Calculated properties

According to LDA, the (110) surface of Au3CuIn (P21/c) (8.7 Å film) has a work function Φ of 4.94 eV. At the HSE06 level, Mo2N3 (Cm) shows a calculated E_g of 0.00 eV.